Calculated properties

monoclinic C29H23OP (Cc), at p = 0.5 GPa; DD-r2SCANH; calculated energy band gap 5.87 eV
monoclinic Hf3ZrPd4Ge4 (Pm), ε_biax = -0.5% in the (001) plane; HSE06; calculated energy band gap 0.00 eV
rhombohedral Ba3ZnSe4 (R-3c), under uniaxial strain of +1.6% in the [0001] direction; B1WC; calculated energy band gap 2.67 eV
Mg2Au2Ga (Immm); BEEF-vdW; calculated energy band gap 0.00 eV
LaAu2CuGa2 (P-3m1); LDA; calculated energy band gap 0.00 eV
rhombohedral Ga2AlB2Sb5 (R3m); PBEsol; calculated energy band gap 0.00 eV
InAl2Ga2N3As2 (Cm); HSE06; calculated energy band gap 0.00 eV
triclinic Al3GaP4S12Se4 (P1), ε_biax = +1% in the (001) plane; HSE06; calculated energy band gap 3.13 eV